Simulation summary

A Zn atom (bonded to 4 O; 3.82 Å from the defect) at an O vacancy holding one H (charge +1; as H on metal; the missing O was bonded to 3 In and 1 Ga; nearest metals Ga at 1.7 Å, In at 2.3 Å, In at 2.6 Å, In at 2.7 Å and In at 3.3 Å) in amorphous multicomponent oxide with In, Ga and Zn cations in a mole ratio of 3:1:1 was studied in r2SCAN (remark: not checked against measurements; a learned potential made the glass; without the cell's charged background, about 0.2 eV higher per unit of positive charge; with the core hole its sign may differ), where its initial-state Zn 1s binding energy relative to the average for zinc in the defect-free film equals 0.04 eV and its initial-state ΔBE(Zn 1s) vs. the same atom without the defect equals -0.09 eV.